Calculated properties

formula	space group	system	method	E_f [eV]
NaAuGe	Imm2	neutral Ge vacancy, 24-atom cell, from the pure elements	PET-OMat-S (machine-learned potential)	0.93